Simulation summary

compound & system & method & remark & result \\
\hline
amorphous HfO$_2$ surface with an OH density of 6.7 nm⁻² & diethylzinc adsorbed, supercell area of 1.19 nm² & transition-state theory on rev-vdW-DF2//r2SCAN+rVV10 & not checked against measurements; one patch of a glass that a learned potential made & Arrhenius E$_{des}$ for intact molecular desorption at 250 °C 0.66 eV; 150 °C rate constant for desorption as the intact molecule, as log10(k/s⁻¹) 9.3; 250 °C rate constant for desorption as the intact molecule, as log10(k/s⁻¹) 10.9; 350 °C rate constant for desorption as the intact molecule, as log10(k/s⁻¹) 11.9; 450 °C rate constant for desorption as the intact molecule, as log10(k/s⁻¹) 12.6 \\
bare TiN(100) & reaction Y(MeCp)3 → C18H20Y* + H* (by C-H scission, on the surface's metal atoms; Y(MeCp)3 = tris(methylcyclopentadienyl)yttrium), 1.16 nm² cell & rev-vdW-DF2//r2SCAN+rVV10 & r2SCAN+rVV10 missed its lab check on barriers & activation barrier from the adsorbed state 1.17 eV; E$_{TS}$ relative to the separated reactants 0.25 eV \\
bare tungsten(110) & reaction Mo(NtBu)2(NMe2)2 → Mo(NtBu)2(NMe2)* + NMe2* (Mo(NtBu)2(NMe2)2 = bis(tert-butylimido)bis(dimethylamido)molybdenum) at a full inhibitor layer of butanethiol (bound by BuSH → C4H9S* + ½ H2; 6.1 per nm²), supercell area of 1.48 nm² & optB88-vdW//r2SCAN+rVV10 & not checked against measurements; a surface atom is drawn up, over an unknown barrier; from a constrained structure, not a true saddle & E$_{TS}$ relative to the separated reactants 8.43 eV; activation barrier from the adsorbed state 9.25 eV; ΔE$_{TS}$ = E$_{TS}$(with inhibitor) − E$_{TS}$(without inhibitor), best site on each surface 13.23 eV \\
methylated amorphous SiO2 (a model of SiOCH), with 2.8 Si-CH3 and 1.4 OH per nm² & trihydrido(trimethylamine)aluminium adsorbed on a full inhibitor layer of (dimethylamino)trimethylsilane (bound by SiMe3(NMe2) + H* → SiC3H9* + C2H7N; 0.7 per nm²), 1.45 nm² cell & transition-state theory on ωB97M-V//r2SCAN+rVV10 & not checked against measurements; one patch of a glass that a learned potential made; the slab may have a lower form; with estimated vibrations & Arrhenius E$_{des}$ for intact molecular desorption at 250 °C 0.48 eV; 150 °C rate constant for desorption as the intact molecule, as log10(k/s⁻¹) 10.7; 250 °C rate constant for desorption as the intact molecule, as log10(k/s⁻¹) 11.8; 350 °C rate constant for desorption as the intact molecule, as log10(k/s⁻¹) 12.5 \\
bare Ru(0001) & reaction [C6H6N]* + CoCp2 → C5H5* + [C6H6N]Co(C5H5)* (CoCp2 = bis(cyclopentadienyl)cobalt) at a full inhibitor layer of aniline (bound by aniline → C6H6N* + ½ H2; 1.9 per nm²), 1.57 nm² cell, gas at 10 Pa & transition-state theory on rev-vdW-DF2//r2SCAN+rVV10 & not checked against measurements; with estimated vibrations & log10 of the first-order rate constant for reaction of the adsorbed species, in s⁻¹, at 250 °C 6.5 \\
bare Cu(100) & bis(ethylcyclopentadienyl)ruthenium adsorbed on a full inhibitor layer of (dimethylamino)trimethylsilane (bound by SiMe3(NMe2) → SiC5H14N* + ½ H2; 2.0 per nm²), 1.01 nm² cell & optB88-vdW//r2SCAN+rVV10 & not checked against measurements; crowded by its periodic images & adsorption energy for molecular (undissociated) adsorption, negative if favorable -1.05 eV \\